DFT results

We ran DFT-r2SCAN on VGeO₄ [I4̄] (-2% strain applied along the [001] axis) and found that its atomic volume is 17.8 Å^3/atom.

When RhPtZnCd [Pmmm] (constrained to the RhPtZnIn lattice) is calculated with DFT-r2SCAN, the avg. NN distance r_NN is 2.720 Å and the mean Cd-site bond distance (CN = 12) is 2.811 Å.

We ran DFT-r2SCAN on MgSn₄Se₅ [R3̄m] and found that its formation enthalpy is -0.59 eV per atom.

We ran WC on Ti₂PdZn [I4/mmm] and found that its density of states within about 0.2 eV of the Fermi energy is 1.091 states/eV per atom and its Fermi velocity averaged over the Fermi surface is 3.813 10⁵ m/s.

When InAl₄Sb₃As₂ [R3m] is calculated with SevenNet-0 (machine-learned potential), the bulk modulus is 50 GPa.

When YLiGa [P6₃/mmc] (under 4 GPa pressure) is calculated with PET-OMat-S (machine-learned potential) (remark: without LO-TO splitting), the highest phonon wavenumber at q = 0 (without LO–TO splitting) is 434 cm^-1.

We ran DFT-PBEsol on Mo2PtRh [Pmm2] (remark: without LO-TO splitting) and found that its highest phonon wavenumber at q = 0 (without LO–TO splitting) is 230 cm^-1.

We ran DFT-PBEsol on AuPd₂Zn [P4/mmm] and found that its polycrystalline longitudinal elastic wave velocity v_l is 4.142 km/s.

When TiRh₂Al₃ [P4/mmm] (+0.75% (001) biaxial strain) is calculated with HISS, the density of states within about 0.2 eV of the Fermi energy is 0.260 states/eV per atom, the elastic strain energy is 1.667 meV atom⁻¹ and the mean biaxial stress (tension positive) is 2.260 GPa.

We ran DFT-r2SCAN on PdNi2Ga [P4/mmm] and found that its total magnetic moment per atom is 0.23 Bohr magnetons per atom.

We ran HISS on Li₄CuSi [P4/mmm] and found that its atomic volume is 19.5 Å^3/atom.

When YCu₃As₂ [P3̄m1] (constrained to the YCu₃P₂ lattice) is calculated with PET-OMAD-S (machine-learned potential), the wavenumber of the lowest-lying optical phonon at the Brillouin zone centre (negative if imaginary) is 110.9 cm^-1.